Simulation summary

Mg2PbP2 (P-3m1) by r²SCAN → ρ 4.64 g/cm3, formation energy with respect to competing phases 40 meV atom⁻¹, E_coh per atom 3.14 eV per atom
ZrTaN3 (C2/m) by r²SCAN → magnetic moment per atom 0.00 Bohr magnetons per atom